In2SiF6 in P-3m1 was studied in r2SCAN+rVV10, where its cell volume per atom equals 14.8 A^3/atom.

Within r2SCAN, orthorhombic MgOsB4 (magnesium osmium boride) in Pbam is found to have a net magnetization of 0.00 μB/atom.

Within r2SCAN+rVV10, vacancy-ordered double perovskite rubidium hexabromostannate(IV) in Fm-3m is found to have a volumetric mass density of 4.30 g cm⁻³, a formation energy ΔE_cp relative to the most competing phases of -103 meV atom⁻¹ and an E_coh of 2.96 eV/atom.

orthorhombic SbSeI (antimony selenide iodide) in Pnma was studied in r2SCAN+rVV10, where its effective mass of electrons equals 0.33 m0.

orthorhombic K2PdSe2 (potassium palladium selenide) in Immm was studied in r2SCAN+rVV10, where its volumetric mass density equals 4.30 g cm⁻³, its formation energy ΔE_cp relative to the most competing phases equals -63 meV atom⁻¹ and its E_coh equals 3.39 eV/atom.

tetragonal Na-Sr-Hg compound NaSrHg2 in P4/mmm was studied in r2SCAN, from the optical spectrum, where its free-carrier plasma energy equals 5.73 eV.

Within r2SCAN, monoclinic Ra2TiO4 (radium titanium oxide) in C2/m is found to have a calculated direct gap E_g^dir of 4.22 eV.

orthorhombic B4 Be1 Li1 N5 in Cmcm was studied in r2SCAN+rVV10, where its calculated direct gap E_g^dir equals 4.61 eV.

Within r2SCAN, tetragonal K2AlF5 (dipotassium pentafluoroaluminate) in P4/mmm (remark: without LO-TO splitting) is found to have a highest optical phonon frequency at Γ of 639 cm^-1.

Within an independent-particle absorption spectrum (r2SCAN+rVV10, shifted to HSE06's gap), rhombohedral As1 P1 Se3 in R3m is found to have a photovoltaic efficiency limit for an absorber thickness of 50 nm of 18.1 %, a birefringence value (Δn) at λ = 589 nm of 1.682, a n(589 nm) of 5.30 and a calculated absorption onset relative to the band gap of 0.14 eV.

tetragonal Na-Cd-Pb compound NaCdPb in P4/nmm was studied in PBEsol, where its ω_log equals 5.3 meV, its λ_L (clean limit) equals 52 nm, its clean-limit coherence length equals 6323 nm and its product λ⟨ω²⟩ of EPC constant and mean square phonon frequency equals 27 meV².

tetragonal Cl1 Lu1 Si1 in P4/nmm was studied in a learned potential, on a structure that the potential relaxed and DFT didn't, where its V_MLIP (MLIP-relaxed geometry, not DFT-relaxed) equals 19.10 A^3/atom, its formation energy from a machine-learning potential on its own relaxed structure without DFT relaxation equals -1.365 eV/atom and its ML-potential decomposition energy (negative if stable, structure relaxed by the potential and not by DFT) equals 162 meV atom⁻¹.